First-principles data

With r²SCAN, we obtain for BaNb2O6 (C2/m) (-0.8% uniaxial strain along [001]) an energy relative to the unstrained cell of 0.417 meV/atom and a uniaxial stress, positive in tension of -1.077 GPa.

With evGW0@r2SCAN, we obtain for In2C3N6 (C2/m) (on the lattice of Y2C3N6) a theoretical smallest direct gap of 1.976 eV.

With optB88-vdW, we obtain for Ca3ZnO4 (Cmmm) (-0.8% uniaxial strain along [001]) an energy relative to the unstrained cell of 0.426 meV/atom and a uniaxial stress, positive in tension of -1.372 GPa.

Calculations on BaIn2P2 (R-3m) with TASK yield an electron effective mass of 0.13 m_e.

Calculations on AlB2 (P6/mmm) (+0.5% uniaxial strain along [0001]) with DFT-LDA yield a lowest optical phonon at the zone centre (negative if imaginary) of 297.7 cm⁻¹.

With GGA-PBEsol, we obtain for ordered RbLiMg0.5Zn0.5Se2 (C222) a theoretical smallest direct gap of 2.237 eV.

Calculations on Sc3Hf2AlRh6 (Immm) with r²SCAN yield a lowest optical phonon at the zone centre (negative if imaginary) of 87.36 cm⁻¹.

With PET-MAD-S 1.6 (machine-learned potential), we obtain for ordered Zn0.25Cd0.75Te0.75S0.25 (Cm) (remark: without LO-TO splitting) a highest zone-center phonon of 274 cm-1.